PBEsol ΔSCF on r2SCAN+rVV10 geometries run on Ir(111)-(2×2)-O (θ = 1/4, fcc sites), C atom (bonded to 2 O and C, and to O of the surface) of intact adsorbed CF3COOH, adsorption density 0.98 nm⁻² (remark: its lab check passed, but had no case like this; at best metastable, as a reacted form is lower; a bond of the surface opens) finished: C 1s XPS peak position on a Fermi-referenced binding-energy scale calibrated with one measured line = 287.76 eV
r2SCAN ΔSCF on r2SCAN+rVV10 geometries run on SiO₂ (amorphous, dried, strained and exposed Si, free OH: 1.4/nm²), C atom (bonded to 3 H and S) of intact adsorbed MeSH, adsorption density 0.69 nm⁻² (remark: its lab check passed, but had no case like this; one small patch, and a learned potential made the glass; the surface is metastable, as it has a lower form) finished: C 1s binding energy (referenced to the vacuum level of the adsorbate-free surface, calibrated to one measured line) = 292.21 eV
RPBE ΔSCF on r2SCAN+rVV10 geometries run on adsorbate-free CoSi₂(111) cut to expose an intact Si-Co-Si sandwich layer, C atom (bonded to O and 2 C, and to Si of the surface) of intact adsorbed acetone, adsorption density 0.91 nm⁻² (remark: its lab check passed, but had no case like this; a bond of the surface opens) finished: C 1s XPS peak position on a Fermi-referenced binding-energy scale calibrated with one measured line = 285.13 eV
RPBE ΔSCF on r2SCAN+rVV10 geometries run on Mo(110) (clean surface), C atom (bonded to H and 2 C) of intact adsorbed HfCp2Me2, adsorption density 0.89 nm⁻² (remark: its lab check passed, but had no case like this; partly dissociated, with a bond stretched by over 18%; at best metastable, as a reacted form is lower) finished: C 1s XPS peak position on a Fermi-referenced binding-energy scale calibrated with one measured line = 284.17 eV
r2SCAN ΔSCF on r2SCAN+rVV10 geometries run on bare Ru(0001), C atom (in C5H5Co; bonded to H, 2 C and Co; one of 5 alike) of the adsorbed product of the step Co(C5H5)(CO)* → Co(C5H5)* + CO* (earlier: CoCp(CO)2 dissociates at its bond to CO), coverage 0.99 per nm² (remark: its lab check passed, but had no case like this; not fully relaxed in its magnetic state; may be in another magnetic state; the product may have lower forms) finished: C 1s XPS peak position on a Fermi-referenced binding-energy scale calibrated with one measured line = 284.08 eV
PBEsol ΔSCF on r2SCAN+rVV10 geometries run on hydroxylated (-111) face of monoclinic-phase HfO₂ bearing 2.3 terminal and 2.3 bridging OH groups per square nanometer, C atom (in C10H24MoN3; bonded to 3 H and C; 2.3 Å above the adsorbate-free surface's top heavy atom; one of 3 alike) of the adsorbed product of the step O-H* + Mo(NtBu)2(NMe2)2 → O-Mo(NtBu)2(NMe2)* + HNMe2, adsorption density 0.76 nm⁻² (remark: its lab check passed, but had no case like this; the product may have lower forms) finished: C 1s binding energy (referenced to the vacuum level of the adsorbate-free surface, calibrated to one measured line) = 289.42 eV
HSE06 ΔSCF on r2SCAN+rVV10 geometries run on amorphous Al₂O₃ surface with OH at an areal density of 7.2 nm⁻², C atom (bonded to O and 2 C; C-O 1.27 Å, C-C 1.39 to 1.54 Å) of intact adsorbed hexafluoroacetylacetone (enol), adsorption density 0.90 nm⁻² (remark: its lab check passed, but had no case like this; one small patch, and a learned potential made the glass; the surface is metastable, as it has a lower form; less sure, as electrons probably drifted into a level that the hole pulls down) finished: C 1s binding energy (referenced to the vacuum level of the adsorbate-free surface, calibrated to one measured line) = 293.69 eV
r2SCAN ΔSCF on r2SCAN+rVV10 geometries run on bare TiN (100) substrate, C atom (bonded to 3 H and N; one of 10 alike) of intact adsorbed Ta(NMe2)5, adsorption density 0.86 nm⁻² (remark: its lab check passed, but had no case like this; the hole is probably overscreened in this small cell) finished: C 1s XPS peak position on a Fermi-referenced binding-energy scale calibrated with one measured line = 286.17 eV
HSE06 ΔSCF on r2SCAN+rVV10 geometries run on gaseous methylamine (MeNH2), C atom (bonded to 3 H and N), isolated-molecule calculation finished: C 1s BE (vs. E_vac, one-point calibration to experiment) = 291.62 eV, C 1s binding energy shift relative to C bonded to 4 H in gas-phase CH₄ = 0.78 eV
HSE06 ΔSCF on r2SCAN+rVV10 geometries run on bare Si(100), with buckled dimers (p(2×2)), C atom (in C6H7; bonded to 3 H and C) of reacted Pt(MeCp)Me3 (split into C8H13Pt (on Si) and CH3 (on Si)), coverage 0.85 per nm² (remark: its lab check passed, but had no case like this; other products may be lower) finished: C 1s binding energy (referenced to the vacuum level of the adsorbate-free surface, calibrated to one measured line) = 290.12 eV
HSE06 ΔSCF on r2SCAN+rVV10 geometries run on bare, unpassivated amorphous InGaZnO₄, C atom (bonded to 3 H and C; C-C 1.53 Å; 0.3 Å below the adsorbate-free surface's top heavy atom) of intact adsorbed GaEt3, adsorption density 0.86 nm⁻² (remark: its lab check passed, but had no case like this; one small patch, and a learned potential made the glass; partly dissociated, with a bond stretched by over 18%; at best metastable, as a reacted form is lower) finished: C 1s binding energy (referenced to the vacuum level of the adsorbate-free surface, calibrated to one measured line) = 290.34 eV
PBEsol ΔSCF on r2SCAN+rVV10 geometries run on β-Si₃N₄(0001) surface with 6.0 NH₂ and 6.0 NH groups per nm², C atom (in C4H14N3Ti; bonded to 3 H and N; one of 4 alike) of the adsorbed product of the step N-Ti(NMe2)3* + NH3 → N-Ti(NH2)(NMe2)2* + HNMe2 (earlier: Ti(NMe2)4 binds at N-H and loses NMe2 as HNMe2), adsorption density 0.67 nm⁻² (remark: its lab check passed, but had no case like this; the product may have lower forms) finished: C 1s binding energy (referenced to the vacuum level of the adsorbate-free surface, calibrated to one measured line) = 289.77 eV
RPBE ΔSCF on r2SCAN+rVV10 geometries run on W(110) (clean surface), C atom (in C2H6N; bonded to 3 H and N; one of 2 alike) of the adsorbed product of the step SiMe3* → SiMe2* + Me* (earlier: SiMe3(NMe2) dissociates at its bond to NMe2), adsorption density 0.88 nm⁻² (remark: its lab check passed, but had no case like this; the product may have lower forms) finished: C 1s XPS peak position on a Fermi-referenced binding-energy scale calibrated with one measured line = 285.32 eV
RPBE ΔSCF on r2SCAN+rVV10 geometries run on Cu(111) (clean surface), C atom (in C3H9Si; bonded to 3 H and Si; one of 3 alike) of the adsorbed product of the step SiMe3(NMe2) → SiMe3* + NMe2*, adsorption density 1.14 nm⁻² (remark: its lab check passed, but had no case like this; the product may have lower forms) finished: C 1s XPS peak position on a Fermi-referenced binding-energy scale calibrated with one measured line = 283.71 eV